Calculated properties

Compound  System  Functional  Remark  ⁶⁷Zn quadrupole coupling constant (C_Q) [MHz]
a-InGaZnO4 at a low density of 5.53 g/cm³  Zn atom (bonded to 3 O and 1 H; to 4 O without the defect; 1.77 Å from the defect) at an O vacancy holding one H (charge +1; as H on metal; the missing O was bonded to 2 In, 1 Ga and 1 Zn; nearest metals Ga at 1.7 Å, Zn at 2.0 Å, In at 2.6 Å, In at 2.9 Å and Ga at 3.2 Å)  LAK on r2SCAN geometries  such values missed their lab check; a learned potential made the glass  -24.6